Calculated properties

Formula; Case; Theory; Remark; Result
amorphous InGaZnO_x (In/Ga/Zn molar ratio 1/4/1); "Ga atom (bonded to 4 O; 3.40 Å from the defect) at interstitial H (charge -1; as H on metal; nearest metals Ga at 1.7 Å, Ga at 1.8 Å, Ga at 2.6 Å, Zn at 2.7 Å and In at 3.1 Å)"; HSE06 on r2SCAN geometries; "such values missed their lab check; a learned potential made the glass; usually not the lowest form at this charge; the sign means little, as η is near 1"; C_Q (e²qQ/h) of ⁷¹Ga -4.7 MHz
amorphous InGaZnO_x (In/Ga/Zn molar ratio 3/2/1); "Ga atom (bonded to 4 O; 2.92 Å from the defect) at an O vacancy holding one H (charge -1; as H on metal; the missing O was bonded to 1 In, 2 Ga and 1 Zn; nearest metals Ga at 1.8 Å, In at 1.9 Å, Ga at 2.3 Å, Zn at 2.3 Å and Ga at 3.5 Å)"; DFT-r2SCAN; "such values missed their lab check; a learned potential made the glass; metals trap two of the electrons, and in HSE06 such forms are almost never as stable as charge +1; the sign means little, as η is near 1"; "C_Q (e²qQ/h) of ⁷¹Ga 6.1 MHz; asymmetry parameter η of the electric field gradient tensor 0.92"
amorphous Ga-Zn-O with Ga:Zn = 5:1; "Ga atom (bonded to 4 O; 2.62 Å from the defect) (the higher in coupling of 2 such) at interstitial H (charge -1; as H on metal; nearest metals Zn at 1.7 Å, Ga at 1.7 Å, Ga at 2.6 Å, Ga at 2.6 Å and Ga at 3.3 Å)"; DFT-r2SCAN; "such values missed their lab check; a learned potential made the glass; usually not the lowest form at this charge; the sign means little, as η is near 1"; "C_Q (e²qQ/h) of ⁷¹Ga 12.6 MHz; asymmetry parameter η of the electric field gradient tensor 0.97"
amorphous In-Ga oxide (In:Ga = 1:5); "Ga atom (bonded to 5 O; 3.92 Å from the defect) at an O vacancy holding one H (charge -1; as H on metal; the missing O was bonded to 1 In and 2 Ga; nearest metals Ga at 1.4 Å, Ga at 1.6 Å, In at 2.4 Å, Ga at 2.9 Å and Ga at 3.4 Å)"; DFT-r2SCAN; "such values missed their lab check; a learned potential made the glass; metals trap two of the electrons, and in HSE06 such forms are almost never as stable as charge +1"; "C_Q (e²qQ/h) of ⁷¹Ga -10.9 MHz; asymmetry parameter η of the electric field gradient tensor 0.71"
amorphous Ga-Zn-O with Ga:Zn = 1:5; Ga atom (bonded to 4 O at 1.83 to 1.87 Å), quenched sample no. 5, free of defects; LAK on r2SCAN geometries; "such values missed their lab check; a learned potential made the glass"; C_Q (e²qQ/h) of ⁷¹Ga -9.5 MHz
amorphous form of Ga2O3; "Ga atom (bonded to 5 O; 3.07 Å from the defect) at an O vacancy with one H 3.0 Å away (charge -1; as H on metal; the missing O was bonded to 3 Ga; the metals nearest to the vacant site are Ga at 1.0 Å, Ga at 1.8 Å, Ga at 2.5 Å, Ga at 3.0 Å and Ga at 3.2 Å)"; DFT-r2SCAN; "such values missed their lab check; a learned potential made the glass; metals trap two of the electrons; includes a lasting rearrangement of the glass"; "C_Q (e²qQ/h) of ⁷¹Ga -11.9 MHz; asymmetry parameter η of the electric field gradient tensor 0.58"
amorphous Ga-Zn-O with Ga:Zn = 2:1; Ga atom (bonded to 5 O at 1.83 to 2.08 Å), quenched sample no. 3, free of defects; LAK on r2SCAN geometries; "such values missed their lab check; a learned potential made the glass"; C_Q (e²qQ/h) of ⁷¹Ga -17.4 MHz
amorphous InGaZnO_x (In/Ga/Zn molar ratio 1/1/4); "Ga atom (bonded to 4 O and 1 H; to 5 O without the defect; 1.88 Å from the defect) at an O vacancy holding one H (charge +1; as H on metal; the missing O was bonded to 2 Ga and 2 Zn; nearest metals Ga at 1.8 Å, Ga at 1.9 Å, Zn at 2.5 Å, Zn at 2.7 Å and Zn at 3.3 Å)"; DFT-r2SCAN; "such values missed their lab check; a learned potential made the glass; includes a lasting rearrangement of the glass"; "C_Q (e²qQ/h) of ⁷¹Ga 17.0 MHz; asymmetry parameter η of the electric field gradient tensor 0.41"